Crystal & System & Functional & Product-state bond length of the newly formed Sn–Si bond [Å] & Product-state bond length of the newly formed Sn–H bond [Å] \\
\hline
H-covered Si(110) & reaction SnH4(g) + H* → SnH3* + H2(g) (exchange with a surface group; the molecule's Sn atom gives one of its own H atoms to the leaving group, and takes the surface's) at a surface Si atom, 1.25 nm² cell & r2SCAN+rVV10 & 2.59 & 1.72 \\